Computed values

compound, symmetry, method, remark, result
La8As4Se3S, R-3m, r²SCAN+rVV10, -, Vzz at the Se nucleus -1.43 ×10²¹ V/m²; ηQ(Se) 0.27; Vzz at the S nucleus -0.52 ×10²¹ V/m²; ηQ(S) 0.00; abs(CQ) for S 0.874 MHz; highest nuclear quadrupole resonance frequency of sulfur 0.437 MHz
Ca2(O2)Br3, C2/m, r²SCAN+rVV10 shifted to the HSE06 gap, -, direct absorption onset at α = 1 μm⁻¹ 3.25 eV; calculated energy difference ΔE (absorption onset minus band gap) 0.09 eV; direct absorption onset at α = 10 μm⁻¹ 7.12 eV; direct absorption coefficient at 589 nm 0.00 per μm; maximum theoretical PV efficiency for a 0.5-micrometer-thick absorber (direct absorption only) 2.4 %
CaMgIn6, P4/mmm, r2SCAN, -, Vzz at the Ca nucleus 0.19 ×10²¹ V/m²; ηQ(Ca) 0.00; abs(CQ) for Ca 0.186 MHz; highest nuclear quadrupole resonance frequency of calcium 0.040 MHz; Vzz at the Mg nucleus -0.41 ×10²¹ V/m²; ηQ(Mg) 0.00
Zn2WMoN4, P-6m2, r²SCAN shifted to the HSE06 gap, -, n(E ⊥ c) at 589 nm 4.09; c-axis refractive index at 589 nm 3.19
gadolinium chloride, Cmcm, r²SCAN+rVV10, -, calculated min. direct gap 3.45 eV
Tl2U2S5, Cmce, r²SCAN+rVV10, -, me* along c 17 m_0; electron effective mass along b 20 m_0
Ti2WGa2, P4/mbm, r2SCAN, -, absorptive part of the interband relative permittivity at 0.5 eV 33; absorptive part of the interband relative permittivity at 0.75 eV 32; absorptive part of the interband relative permittivity at 1 eV 25; absorptive part of the interband relative permittivity at 1.25 eV 23; absorptive part of the interband relative permittivity at 1.5 eV 19; absorptive part of the interband relative permittivity at 2 eV 17
CoGa2Se4, I-4, r2SCAN, -, Vzz at the Co nucleus 1.03 ×10²¹ V/m²; ηQ(Co) 0.02; abs(CQ) for Co 10.4 MHz; highest nuclear quadrupole resonance frequency of cobalt 2.23 MHz; Vzz at the Se nucleus -20.5 ×10²¹ V/m²; ηQ(Se) 0.58
Na2BaAl4Si4O16, Iba2, HSE06, -, calculated min. direct gap 6.65 eV; calculated energy gap including spin-orbit interaction 6.65 eV
junitoite (CaZn2Si2O7·H2O), -, r2SCAN, -, electron band mass 0.46 m_0
ZrTiAuN, Cmcm, r2SCAN, -, C44 123 GPa; C55 99.1 GPa; C66 43.3 GPa
KZnCrCl6, P-31c, r²SCAN+U+rVV10, -, effective mass of holes in the a–b plane 11 m_0; effective mass of holes in the c direction 31 m_0
La3Sb2Se, Fddd, r²SCAN+rVV10, -, N(EF) 0.34 per eV per atom
C2H8N2O3, Pna21, r²SCAN+rVV10, -, dNN(H–N) 1.03 angstrom; dNN(C–H) 1.09 angstrom; dNN(O–N) 1.25 angstrom
Cu2MgBr4, I-42m, HSE06, -, calculated electronic band gap 3.18 eV
HfCo2Cu, P4/mmm, r2SCAN, -, N(EF) 0.39 per eV per atom
YCd3, Fm-3m, r2SCAN, -, optical absorption per unit volume of a small spherical particle in water between 400 and 700 nm 13 μm²/μm³; optical absorption per unit volume of a small spherical particle in water between 700 and 1350 nm 5.2 μm²/μm³
PbIn2I6, R3, r²SCAN+rVV10, -, lead 6s occupation number per atom 2.0; occupied Pb 6s band center relative to the valence band maximum -7.67 eV; lead 6p occupation number per atom 1.5; indium 5s occupation number per atom 1.5; occupied In 5s band center relative to the valence band maximum -3.71 eV; indium 5p occupation number per atom 1.3
Ni3OF5, P1, r²SCAN+U, -, mean Bader effective charge QB of Ni 1.52 e; mean Bader effective charge QB of O -0.78 e; mean Bader effective charge QB of F -0.75 e
Y2ScZn2, Immm, r2SCAN, -, ρ × λ (worst axis) 31.7 ×10⁻¹⁶ Ω m²; spin polarization of the current 5 %
BaZnSe2, P42/m, r²SCAN+rVV10, -, electron eff. mass (ab plane) 0.34 m_0; me* along c 0.35 m_0
K3Pm2TmSe6, C2/m, HSE06, 4f levels left out, calculated electronic band gap 2.67 eV
SrMg3I8, R-3m, r²SCAN+rVV10, -, calculated electronic band gap 3.72 eV
KNi2P2, C2/m, r2SCAN, -, absorptive part of the interband relative permittivity at 3 eV 5.7; absorptive part of the interband relative permittivity at 5 eV 4.8
Ag2MnSnS4, Pmn21, r2SCAN, -, Vzz at the Sn nucleus 1.70 ×10²¹ V/m²; ηQ(Sn) 0.38
Ta3Co3C, Fd-3m, r2SCAN, -, dNN(Ta–C) 2.14 angstrom; dNN(Co–Co) 2.41 angstrom
AgZn6Al3, P-3m1, r2SCAN, -, average Bader volume per Ag atom 16.9 Å3; average Bader volume per Zn atom 15.8 Å3; average Bader volume per Al atom 13.4 Å3
AuInSnSe3, Cmcm, r²SCAN+SOC, -, valence-band spin splitting Δv 0.00 meV; k-linear spin-splitting coefficient of the valence band 0.00 eV Å; conduction-band spin splitting 0.00 meV; conduction-band spin-splitting coefficient α 0.00 eV Å
Pb(OH)Cl, C2/m, r²SCAN+rVV10, -, lead 6s occupation number per atom 1.9; occupied Pb 6s band center relative to the valence band maximum -5.55 eV; lead 6p occupation number per atom 1.0; occupied Pb 6p band center relative to the valence band maximum -2.88 eV; oxygen 2p occupation number per atom 4.9; occupied O 2p band center relative to the valence band maximum -3.40 eV
Hf2Ta4Al3C3, C2/c, r2SCAN, -, N(EF) 0.30 per eV per atom
Ni2PdCu, P4/mmm, r2SCAN, -, abs(CQ) for Pd 19.4 MHz; highest nuclear quadrupole resonance frequency of palladium 5.83 MHz; Vzz at the Cu nucleus 1.35 ×10²¹ V/m²; ηQ(Cu) 0.00; abs(CQ) for Cu 7.16 MHz; highest nuclear quadrupole resonance frequency of copper 3.58 MHz
Na2CdTe2, Ibam, r²SCAN+SOC, -, depth of the split-off band below the valence-band maximum 0.80 eV; valence-band spin splitting Δv 0.00 meV; k-linear spin-splitting coefficient of the valence band 0.00 eV Å; conduction-band spin splitting 0.00 meV; conduction-band spin-splitting coefficient α 0.00 eV Å